First-principles data

A surface O atom (bonded to Ir, and to Mo of the adsorbate; 0.8 Å above the adsorbate-free surface's top heavy atom) beside intact adsorbed MoCl5 on Ir(111)-(2×2)-O (θ = 1/4, fcc sites) (coverage 0.98 × 10¹⁴ cm⁻²) was studied in r2SCAN on r2SCAN+rVV10 geometries (remark: may be in another magnetic state; at best metastable, as a reacted form is lower; a bond of the surface opens), where its O Bader charge (ground state) equals -0.85 e and its Bader atomic charge q(O) in the core-hole final state, hole charge counted equals -0.64 e.
Within r2SCAN on r2SCAN+rVV10 geometries, an O atom (bonded to 2 Si of the surface; O-surface Si 1.63 to 1.71 Å) of reacted RuO4 (split into ORu (on Si) and 3 × O (on Si)) on Si(100)(2×1) with 0.5 ML NH2 and 0.5 ML H paired on each dimer, with NH2 confined to one side of the row (coverage 0.85 × 10¹⁴ cm⁻²) (remark: other products may be lower) is found to have an O Bader charge (ground state) of -1.61 e, a Bader atomic charge q(O) in the core-hole final state, hole charge counted of -0.96 e and a number of electrons gained by the adsorbate on core-hole formation from Bader analysis, which overestimates the charge transfer of 0.32.
Within r2SCAN, O trapped at a vacancy of Al in V2AlC in P63/mmc (O next to 2 Al and 2 V) is found to have a QTAIM atomic charge q(O) of -1.64 e and a V_Bader(O) of 12.6 Å3.
Within r2SCAN on r2SCAN+rVV10 geometries, an O atom (bonded to O and Ga of the surface; accepting an H bond from O) of reacted atomic O (turned into HO2 (with OH from the slab, on Ga)) on OH-terminated β-Ga2O3(010) with 5.8 terminal and 5.8 bridging hydroxyls per nm² (coverage 0.73 × 10¹⁴ cm⁻²) (remark: other products may be lower; less sure, as electrons probably drifted into a level that the hole pulls down) is found to have a Bader atomic charge q(O) in the core-hole final state, hole charge counted of -0.32 e and a number of electrons gained by the adsorbate on core-hole formation from Bader analysis, which overestimates the charge transfer of 0.69.
Within r2SCAN, Ca on La's site next to Si on Al's site in rhombohedral LaAlO3 in R-3c (charge 0, atom: O with 1 Si at 1.80 Å, 1 Al at 1.98 Å, 3 La at 2.52 to 2.84 Å and 1 Ca at 2.72 Å, 1.8 Å from the defect) is found to have a net Bader charge on O in the ground state of -1.57 e and a Bader charge difference Δq of O (defective minus pristine crystal) of -0.02 e.
An O atom (in C5H8O2; bonded to H and C; donating an H bond to O) of reacted acetylacetone (enol) (turned into C6H11O2 (with CH3 from the slab, on Si)) on amorphous SiO2 with 2.1 OSiMe3 and 2.1 OH per nm² (coverage 0.69 per nm²) was studied in r2SCAN on r2SCAN+rVV10 geometries (remark: one small patch, and a learned potential made the glass; the surface is metastable, as it has a lower form; other products may be lower), where its O Bader charge (ground state) equals -1.26 e, its Bader atomic charge q(O) in the core-hole final state, hole charge counted equals -0.74 e and its number of electrons gained by the adsorbate on core-hole formation from Bader analysis, which overestimates the charge transfer equals 0.14.
The Ge_Si defect in disilicon dinitride oxide in Cmc21, No. 36 (charge -2, atom: O with 1 Si at 1.60 Å and 1 Ge at 1.83 Å, 1.8 Å from the defect) was studied in r2SCAN (remark: metastable, as the same atoms form a lower defect), where its net Bader charge on O in the ground state equals -1.50 e and its Bader charge difference Δq of O (defective minus pristine crystal) equals 0.15 e.
Within r2SCAN on r2SCAN+rVV10 geometries, a surface O atom (bonded to Ge, and to Ta of the adsorbate; level with the adsorbate-free surface's top heavy atom) beside the adsorbed product of the step O-H* + Ta(NMe2)5 → O-Ta(NMe2)4* + HNMe2 on Ge(100)(2×1) with 0.5 ML OH and 0.5 ML H paired on each dimer, with OH confined to one side of the row (coverage 0.78 × 10¹⁴ cm⁻²) (remark: the product may have lower forms) is found to have an O Bader charge (ground state) of -1.25 e and a Bader atomic charge q(O) in the core-hole final state, hole charge counted of -0.78 e.
CeO2 in Fm-3m (fluorite-type structure) was studied in r2SCAN, where its O Bader charge (4 Ce, 6 O coordination) equals -1.19 e.
An O atom (in C4H10AlO4; bonded to C and Al; accepting an H bond from O) of the adsorbed product of the step O-AlMe(OiPr)* + O3 → O-Al(OiPr)(OOOMe)* (earlier: AlMe2(OiPr) monomer binds at O-H and loses Me as CH4) on hydroxyl-terminated α-Al2O3(0001) at a bridging OH coverage of 15.3 nm⁻² (coverage 0.73 × 10¹⁴ cm⁻²) was studied in r2SCAN on r2SCAN+rVV10 geometries (remark: the product may have lower forms), where its O Bader charge (ground state) equals -1.36 e, its Bader atomic charge q(O) in the core-hole final state, hole charge counted equals -0.77 e and its number of electrons gained by the adsorbate on core-hole formation from Bader analysis, which overestimates the charge transfer equals 0.12.
An O atom (in O3Ru; bonded to Ru) of reacted RuO4 (split into O2Ru (on Ge and Si), O (on Si) and O (on Ge and Si)) on Si0.5Ge0.5(100) with Si–OH and Ge–H on every dimer, alternating sides along the dimer row (coverage 0.82 × 10¹⁴ cm⁻²) was studied in r2SCAN on r2SCAN+rVV10 geometries (remark: one random arrangement of the alloy; other products may be lower; less sure, as electrons probably drifted into a level that the hole pulls down), where its Bader atomic charge q(O) in the core-hole final state, hole charge counted equals -0.47 e and its number of electrons gained by the adsorbate on core-hole formation from Bader analysis, which overestimates the charge transfer equals 0.72.
The Si_Ge–Sb_Ge complex in rutile germanium(IV) oxide in P42/mnm, No. 136 (in the q = +1 charge state) was studied in r2SCAN, where its O Bader charge averaged over 2 atoms located 1.2 Å from the center of the defect equals -1.39 e, its O Bader charge averaged over 2 atoms located 2.3 Å from the center of the defect equals -1.39 e, its O Bader charge averaged over 2 atoms located 2.5 Å from the center of the defect equals -1.29 e, its O Bader charge averaged over 2 atoms located 3.0 Å from the center of the defect equals -1.41 e, its O Bader charge averaged over 2 atoms located 3.2 Å from the center of the defect equals -1.28 e and its O Bader charge averaged over 3 atoms located 3.6 Å from the center of the defect equals -1.29 e.
Within r2SCAN, Lu on Hf's site next to Zr on Hf's site in monoclinic HfO2 in P21/c (charge -1) is found to have a Bader charge on a single O atom at 3.0 Å from the defect centre, the lower of 2 distinct values there of -1.37 e, a partial charge q from Bader analysis of one O atom 3.0 Å away from the defect center, the higher in signed value of 2 types there of -1.30 e, a Q_Hf (Bader, single atom at r = 3.1 Å from the defect centre) of 2.65 e, a Q_O (Bader, single atom at r = 3.3 Å from the defect centre) of -1.37 e, an O Bader charge averaged over 2 atoms located 3.8 Å from the center of the defect of -1.37 e and an O Bader charge averaged over 3 atoms located 4.1 Å from the center of the defect of -1.36 e.
Within r2SCAN on r2SCAN+rVV10 geometries, a surface O atom (bonded to 2 H and Ta; donating an H bond to O; 2.1 Å below the adsorbate-free surface's top heavy atom) beside reacted acetic acid (split into C2H3O2 (on Ta) and H (on O)) on a-Ta2O5 (4.7 OH/nm²) (coverage 0.79 × 10¹⁴ cm⁻²) (remark: one small patch, and a learned potential made the glass; the surface is metastable, as it has a lower form; other products may be lower) is found to have an O Bader charge (ground state) of -1.30 e and a Bader atomic charge q(O) in the core-hole final state, hole charge counted of -0.86 e.
Within r2SCAN on r2SCAN+rVV10 geometries, an O atom (bonded to H and O, and to In of the surface) of intact adsorbed H2O2 on pristine InP (110) facet (coverage 0.68 × 10¹⁴ cm⁻²) (remark: at best metastable, as a reacted form is lower; less sure, as electrons probably drifted into a level that the hole pulls down) is found to have a Bader atomic charge q(O) in the core-hole final state, hole charge counted of -0.51 e and a number of electrons gained by the adsorbate on core-hole formation from Bader analysis, which overestimates the charge transfer of 0.48.
A surface O atom (bonded to 2 H and 2 La; donating an H bond to F, donating an H bond to O; 0.2 Å above the adsorbate-free surface's top heavy atom) beside intact adsorbed MoF6 on hydroxyl-terminated hexagonal La2O3(0001) with a surface OH density of 10.0 nm⁻² (coverage 0.83 × 10¹⁴ cm⁻²) was studied in r2SCAN on r2SCAN+rVV10 geometries (remark: one of several forms of this termination; the surface is metastable, as it has a lower form; a bond of the surface opens; a little less sure, as it converged slowly), where its Bader atomic charge q(O) in the core-hole final state, hole charge counted equals -0.87 e.